First-principles data

When tetragonal PdPtCo₂Si₂ (#99) is calculated with vdW-DF3-opt1 (remark: without LO-TO splitting), the highest zone-center phonon frequency is 430 cm-1. When orthorhombic SiGe (#69) is calculated with M06-SX, the theoretical smallest direct gap is 0.535 eV.